Computed values

When ordered SrZr0.5Ti0.5O3 (Pmm2, orthorhombic) is calculated with HSEsol, the computed smallest direct gap is 4.385 eV.
When sarcopside-type Ni3P2O8 (P21/c, monoclinic) ([010] axis strained uniaxially by +1%) is calculated with DFT-PBEsol (remark: doubtful), the hole mass (harmonic mean over directions) is 1.868 m_e.